Calculations on a neutral Pb self-interstitial (Pb_i) in ordered Sr0.5Ca0.5PbTe2 (P2/m) (32-atom supercell, elemental reference states) with r2SCAN+SOC (remark: doubtful: it includes the strain energy of another functional's geometry) yield a defect formation energy of 2.26 eV.

Calculations on CsHBr2 (I4/mcm) with WC yield a bulk modulus B0 of 12 GPa.